- CsCl-type CsAu (space group Pm-3m): r2SCAN meta-GGA D_calc 7.02 g/cm3, decomposition energy ΔEd (compound minus competing phases) 6 meV/atom, cohesion energy 2.41 eV/atom [experimental value: density 7.065 g/cm³ (CsCl type)]
- monoclinic Na1 O6 Re1 Si1 (space group C2/c): r2SCAN meta-GGA D_calc 4.19 g/cm3, decomposition energy ΔEd (compound minus competing phases) 40 meV/atom, cohesion energy 5.66 eV/atom